First-principles data

At the r2SCAN on r2SCAN+rVV10 geometries level, an F atom (bonded to Ti of the surface; one of 2 alike) of reacted MoF6 (split into F4Mo (on Si and Ti) and 2 × F (on Ti)) on bare C54-TiSi2(001) (coverage 0.64 per nm²) (remark: the thin slab distorts; the surface is metastable, as it has a lower form; other products may be lower) shows a ground-state Bader charge of F of -0.66 e, a Bader charge of F with the core hole (hole charge included) of 0.00 e and a gain in QTAIM electron population of the adsorbate due to the core hole (exaggerates the charge transfer) of 0.42.
According to PBE0-D3(BJ)/SMD//B3LYP-D4, the breaking of the Hf-O bond in a cluster model of HfO2, Hf(OH)3-OHf(OH)3, on reaction with HF2⁻ in the aqueous phase (1 further explicit water, etchant at 1 mol/L, a path on which the metal first binds the new group) (remark: this method missed its lab check; the change with temperature is unreliable; the metal has fewer neighbors than in many solids, so may react far more easily than its film; the metal may hold too few waters; with so few waters the separated reactants lie too high, so the etchant seems too reactive; ωB97M-V's barriers on metals are below measured ones; forms with a further bridge, which can be much lower, were left out) has a log10 of the Eyring rate constant per bond (s⁻¹) at 80 °C and 1 M etchant of 4.6.
At the ωB97X-D3(BJ) level, gaseous ClF2⁺ (singlet, cation of: chlorine difluoride) shows a center–ligand internuclear distance R(Cl–F) of 1.538 angstrom and a F–Cl–F angle of 102 deg.
According to rev-vdW-DF2//PBE0-D3(BJ), the gas-phase reaction Al(CH3CH(CH3)O)(CH3)2 → AlH(CH3)2 + CH3C(CH3)O (remark: the same calculation in ωB97M-V missed its lab check on main-group barriers; the saddle lies below the separated products) has an activation enthalpy at 298 K (one step) of 120.2 kJ mol⁻¹.
At the rev-vdW-DF2//r2SCAN+rVV10 level, the reaction Al* + 3 F* + 2 NMe3(g) → Al vacancy + AlF3(NMe3)2(g) at a top Al atom (originally bonded to 3 O and 3 F) on fluorinated α-Al2O3 (0001) surface with an F coverage of 15.3 nm⁻² (1.37 nm² cell) (remark: not checked against measurements) shows an overall reaction energy per removed atom of 1.20 eV.
At the transition-state theory on RPBE//r2SCAN+rVV10 level, the reaction In(CH3)3(g) + NH2* → NH(In(CH3)2)* + CH4(g) (exchange with a surface group; the two bonds swap partners) at a surface Ga atom on otherwise unpassivated GaN(10-10) surface (a neighbouring N bears H, 1.32 nm² cell) (remark: not checked against measurements; a lower path may exist; other bonds change too) shows a log10 of the reaction rate per free site in s⁻¹ from the gas at 1 Torr and 700 °C of -8.0, a log10 of the reaction rate per free site in s⁻¹ from the gas at 1 Torr and 900 °C of -6.8 and a log10 of the reaction rate per free site in s⁻¹ from the gas at 1 Torr and 1100 °C of -5.9.
At the harmonic transition-state theory on r2SCAN+rVV10//rev-vdW-DF2 level, Mo(NH3)Br3* → Mo(HBr)(NH2)Br2* on the Mo/N-terminated β-Mo2N(001) surface (remark: the same calculation in rev-vdW-DF2 missed its lab check on barriers; the barrier may be far too high, as the path may not begin at the reactant's lowest pose; only an estimate, as no saddle converged) shows a common logarithm of the rate constant of the back reaction in s⁻¹ at 300 °C of 12.3.
According to r2SCAN+rVV10, antipolar orthorhombic (Pbca) Hf0.5Zr0.5O2 with Si on 3.12% of cation sites and uncompensated O vacancies on 1.56% of O sites (stress-free, one quasi-random Zr16Hf15SiO63 cell) (remark: not checked against measurements) has a shortest pseudocubic lattice parameter of 4.999 angstrom, an intermediate pseudocubic lattice constant of 5.050 angstrom and a largest of the three pseudocubic cell lengths of 5.226 angstrom.
At the transition-state theory on ωB97M(2)//PBE0-D3(BJ) level, the gas-phase reaction Ti(OMe)3(OEt) → Ti(OH)(OMe)3 + C2H4 (remark: not checked against measurements) shows a log10 of the high-pressure-limit rate constant in s⁻¹ at 200 °C of -15.6, a log10 of the high-pressure-limit rate constant in s⁻¹ at 300 °C of -10.4 and a log10 of the high-pressure-limit rate constant in s⁻¹ at 400 °C of -6.8.
According to HSE06 ΔSCF on r2SCAN+rVV10 geometries, a Hf atom (in a molecule with no bond to the surface; bonded to O and 11 C) of intact adsorbed Hf(MeCp)2Me(OMe) on a-SiO2 (4.1 Si-CH3/nm²) (coverage 0.69 per nm²) (remark: not checked against measurements; one small patch, and a learned potential made the glass; less sure for a transition metal in a compound) has a core-level Hf 4f7/2 binding-energy shift (relative to Hf bonded to O and 11 C in gaseous Hf(MeCp)2Me(OMe)) of -0.75 eV.
At the r2SCAN+rVV10 level, the reaction MoCl5 → MoCl4* + Cl* at a full inhibitor layer of acetic acid (bound by AcOH + OH* → C2H3O2* + H2O; 4.5 per nm²), less one molecule per cell, on hydroxylated monoclinic ZrO2(-111), with 4.5 bridging OH per nm² (1.33 nm² cell) (remark: not checked against measurements; a higher saddle may lie on the way; an unconfirmed saddle) shows an energy of the transition state with respect to the separated reactants of -0.34 eV, a transition-state energy relative to the adsorbed state of 0.65 eV and a TS energy on the inhibited surface relative to that on the uninhibited surface, each at its best site of 2.60 eV.
At the RPBE on rescaled PBEsol geometries level, a free-standing 0.49 nm thick (11-20) film of Co (space group P63/mmc) (4 atomic layers, 300 K, current along [1-100]) (remark: not checked against measurements) shows a ballistic conductance per unit width at E − EF = -0.2 eV of 6.56 G₀/nm, a ballistic conductance per unit width at E − EF = -0.1 eV of 6.57 G₀/nm, a ballistic conductance per unit width at E − EF = +0.1 eV of 7.67 G₀/nm and a ballistic conductance per unit width at E − EF = +0.2 eV of 6.94 G₀/nm.
According to HISS + transition-state theory with a kT/h prefactor, missing O atom near the interface of an Al2O3 film on Si(001) (0.2 Å into the amorphous Al2O3 from interface 1, the upper (001) face of Si against Al2O3, total charge 0, reaction: among the atoms of the O vacancy + H2, a step that breaks Si-Si, Al-O, O-Al, O-Al and H-H and forms Si-H, Si-H, Si-H and Al-H) (remark: one path at one site in one model; a more direct path may be much lower; not checked against measurements) has a base-10 logarithm of the zero-point-corrected forward rate in s⁻¹ at 125 °C of -11.0, a base-10 logarithm of the zero-point-corrected forward rate in s⁻¹ at 400 °C of -1.0, a decadic logarithm of the ZPVE-corrected rate constant of the reverse reaction in s⁻¹ at 125 °C of -2.8 and a decadic logarithm of the ZPVE-corrected rate constant of the reverse reaction in s⁻¹ at 400 °C of 3.9.
At the rev-vdW-DF2 level, the band of the Ti-F stretch of F bonded to Ti (one mode per cell) on fluorinated anatase TiO2(101), with 5.2 terminal F and 5.2 bridging F per nm² (1.2 nm² cell) (remark: such values missed their lab check in r2SCAN+rVV10) shows a harmonic wavenumber of 759 cm-1.
According to r2SCAN-D4//ωB97X-D3(BJ), the gas-phase reaction e + RuO(OH) → OH⁺ + RuO + 2e (remark: not checked against measurements; a ground state's spin is unsure) has a thermochemical threshold Eth(0 K) of 16.54 eV.
At the scalar-relativistic CCSD(T) level, a single gas-phase pair of neutral Fe and Rb atoms (lowest electronic state found, relative to the separate atoms) (remark: not checked against measurements) shows a pair interaction energy at an interatomic distance of 1.4 Å of 19.63 eV, a pair interaction energy at an interatomic distance of 1.8 Å of 4.294 eV, a pair interaction energy at an interatomic distance of 2 Å of 2.090 eV, a pair interaction energy at an interatomic distance of 2.2 Å of 1.018 eV, a pair interaction energy at an interatomic distance of 2.4 Å of 0.432 eV and a pair interaction energy at an interatomic distance of 2.6 Å of 0.097 eV.